DFT (r2SCAN) gives germanium dioxide [C2/m] (uniaxially strained by +0.5% along [001]) a strain energy Es of 0.035 meV atom⁻¹ and a stress along the uniaxial loading direction (positive for tension) of 0.112 GPa.

rigid-ion Morse (force field) predicts that MnAl2TiO6 [R3] (-0.5% biaxial strain in the (0001) plane) (remark: not the ground state) has a strain energy Es of 0.697 meV atom⁻¹ and an average in-plane normal stress (+ tensile, − compressive) of -2.333 GPa.